{"formula": "CaGaO(BO3)", "sg": "Ccc2, no. 37", "case": "T/K = 600", "xc": "r2SCAN meta-GGA", "lattice thermal conductivity κ_L [W/mK]": 1.9, "isotopically pure lattice thermal conductivity [W/mK]": 1.9, "κ_L at 100 nm grain size [W/mK]": 1.7, "lattice contribution to the thermal diffusivity [mm²/s]": 0.72, "constant-volume volumetric heat capacity ρc_v [MJ/(m³ K)]": 2.68, "heat-capacity-weighted relative anharmonic linewidth (% of phonon frequency)": 5.6}
{"formula": "ScNbCo2Bi2", "sg": "Pmn21, no. 31", "xc": "r2SCAN + spin-orbit coupling", "remark": "The undoped crystal's own electrons and holes change the coefficient by 10 μV/K or more up to 10¹⁹ per cm³ at 900 K, and the second set's often at heavier doping and lower temperature too. Those values hang on the gap, and on giving electrons and holes the same relaxation time. HSE06 gives these bands a gap of 1.01 eV", "600 K intrinsic carrier concentration [cm⁻³]": 8e+16, "900 K intrinsic carrier concentration [cm⁻³]": 2.8e+18}
{"formula": "BaNi2S4", "sg": "P21/m, no. 11", "xc": "r2SCAN meta-GGA", "average on-site harmonic force constant for barium [N/m]": 62, "average on-site harmonic force constant for nickel [N/m]": 191, "average on-site harmonic force constant for sulfur [N/m]": 159}
{"formula": "YGaTe3", "sg": "Ama2, no. 40", "case": "n-type carriers", "xc": "r2SCAN + spin-orbit coupling", "remark": "The undoped crystal's own electrons and holes change the coefficient by 10 μV/K or more up to 10¹⁸ per cm³ at 600 K and up to 10¹⁹ at 900 K, and the second set's often at heavier doping and lower temperature too. Those values hang on the gap, and on giving electrons and holes the same relaxation time. r2SCAN usually makes a gap too narrow. HSE06 gives these bands a gap of 0.84 eV", "Seebeck coefficient at 300 K and a carrier concentration of 1e+18 cm⁻³ [μV K⁻¹]": -355, "Seebeck coefficient at 300 K and a carrier concentration of 1e+19 cm⁻³ [μV K⁻¹]": -170, "Seebeck coefficient at 300 K and a carrier concentration of 1e+20 cm⁻³ [μV K⁻¹]": -54, "Seebeck coefficient at 300 K and a carrier concentration of 1e+21 cm⁻³ [μV K⁻¹]": -31}